compound & symmetry & system & method & result & observed \\
\hline
Cs2RbBiTe3 & Pnma & - & HSE06 hybrid DFT & calculated band gap 1.74 eV & - \\
BBe2N4P & I-4 & temperature: 300 & HSE06 hybrid DFT & lattice thermal conductivity along c at 300 K by the Boltzmann equation in HSE06 314.64 W/(m K) & - \\
AtBaSi & I-4 & - & r2SCAN meta-GGA & volume 44.3 Å³ per atom & - \\
CdCl2O8 & P-3m1 & - & optB86b-vdW & volume 14.7 Å³ per atom & - \\
CdIn2SiTe4 & I-42m & - & r2SCAN meta-GGA & magnetic moment 0.00 μB per atom & - \\
(0001) Bi2GeSe4 surface & R-3m & - & r2SCAN+D4 & surface energy 0.12 J/m² & - \\
B4Os & P42/nmc & temperature: 300 & r2SCAN meta-GGA & lattice thermal conductivity in its best direction at 300 K by the Boltzmann equation in r2SCAN 77.12 W/(m K); mean lattice thermal conductivity with one isotope of each element at 300 K by the Boltzmann equation in r2SCAN 80.32 W/(m K); share of the heat-carrying phonons' scattering that is by four-phonon collisions at 300 K by the Boltzmann equation in r2SCAN 0.7 %; free path beyond which half of the heat is carried at 300 K by the Boltzmann equation in r2SCAN 270.1 nm; lattice thermal conductivity along a at 300 K by the Boltzmann equation in r2SCAN 77.12 W/(m K); lattice thermal conductivity along b at 300 K by the Boltzmann equation in r2SCAN 77.12 W/(m K) & - \\
alpha-AlLiO2 & - & - & r2SCAN, of the electrons alone, at long wavelengths & birefringence 0.048; refractive index 1.705 & AlLiO2 (phase not stated): refractive index = 1.606 (at 589 nm, along c) \\